Crystal & Space group & Theory & ΔH$_{mix}$ relative to MgHg$_4$S$_4$Se (Imm2) and CdHg$_4$S$_4$Se (Imm2) [meV/atom] \\
\hline
Cd1 Hg8 Mg1 S8 Se2 & C2 & PBEsol & 0.707 \\